Simulation summary

| formula | symmetry | theory | result |
|---|---|---|---|
| orthorhombic YSc2Pb4 | Immm | HSE06 | calculated band gap 0.00 eV |
| monoclinic In8Bi2AsP3 | Pm | PBEsol | density of states within about 0.4 eV of the Fermi level 0.372 states/eV per atom; shear modulus (Hill average) 19.82 GPa; Young's modulus (Hill average) 53.19 GPa; Poisson's ratio (Hill average) 0.342; longitudinal speed of sound in a polycrystal 3.368 km/s; transverse speed of sound in a polycrystal 1.650 km/s |